First-principles data

At the HSE level, Ta3PdAu2 [P4/mmm, tetragonal] shows a density of states within about 0.2 eV of the Fermi level of 0.489 states/eV per atom.